Simulation summary

crystal & symmetry & case & method & remark & result \\
\hline
monoclinic LuAlC & P2$_{1}$/m & - & hybrid DFT (HSE06) & - & volume per atom 15.5 Å³/atom \\
Ti3MoSi4 & Cmc21 & neutral B interstitial, 32-atom cell, from the pure elements & MS-PBEl & doubtful: it includes the strain energy of another functional's geometry & formation energy 1.21 eV \\
Fe$_{5}$WSi$_{4}$ & - & (110)-oriented film, thickness: approx. 8 Å, indexing: ordered cell, substitution: Os for outermost Fe & DFT-PBEsol & - & vacuum work function 4.96 eV \\
monoclinic La$_{4}$RuZn$_{2}$ & C2/m & - & DFT-PBEsol & - & bulk modulus 54 GPa \\
rhombohedral Y$_{2}$CI$_{2}$ & R-3m & - & PET-OMAD-S+D3(BJ) (machine-learned potential) & - & elastic constant C$_{44}$ 15.46 GPa; ν$_{VRH}$ 0.240 \\
tetragonal NbRu$_{3}$Ge$_{2}$ & P4/mmm & neutral $\mathrm{Ge_{Nb}}$, supercell size: 24 atoms, reference: pure elements & hybrid DFT (HSE06) & doubtful: it includes the strain energy of another functional's geometry & formation energy -0.23 eV \\
Na5NpO6 & C2/m & N substituting for O (site 1 of 2), 1 in 18 & DFT-PBEsol & - & length of lattice vector a 5.813 Å; unit-cell edge length b 9.952 Å; cell length c 5.755 Å; mean distance between the dopant and the closest atom 1.924 Å; lattice volume change on a per-atom basis 0.517 % \\
rhombohedral MgHgS$_{2}$ & R-3m & (11-20) surface plane, slab thickness = 7.9 Å & DFT (LDA) & doubtful: it includes the strain energy of another functional's geometry & E$_{surf}$ 0.45 J/m^2 \\